At the BEEF-vdW level, MgHf3N4 (space group Pm-3m) shows a Poisson's ratio (Hill average) of 0.205, a longitudinal speed of sound in a polycrystal of 6.569 km/s, a transverse speed of sound in a polycrystal of 4.000 km/s and an elastic Debye temperature of 584.3 K.